| compound | symmetry | system | theory | result |
|---|---|---|---|---|
| orthorhombic ordered W0.5Mo0.5 | Cmmm, #65 | (010) in-plane biaxial strain of -0.75% | PET-OMAD-S (machine-learned potential) | energy relative to the unstrained structure 2.264 meV per atom; direction-averaged in-plane stress σ_ip (positive for tension) -3.202 GPa |
| tetragonal ordered Mg0.5Zn0.5O | P-4m2, #115 | +2.4% biaxial (100) strain at constant perpendicular cell length | PET-MAD-S 1.6+D3(BJ) (machine-learned potential) | energy relative to the unstrained structure 12.65 meV per atom; direction-averaged in-plane stress σ_ip (positive for tension) 6.909 GPa |
| orthorhombic platinum nickel silicide Pt3NiSi4 | Pmc21, #26 | (001) in-plane biaxial strain of -1.5% | SevenNet-l3i5 (machine-learned potential) | energy relative to the unstrained structure 3.958 meV per atom; direction-averaged in-plane stress σ_ip (positive for tension) -2.862 GPa |
| MgZn2Te3 | Cm | +3% uniaxial strain along [100], other dimensions held | DFT (PBEsol) | energy relative to the unstrained structure 5.919 meV per atom; σ_uniaxial (tensile > 0) 2.090 GPa |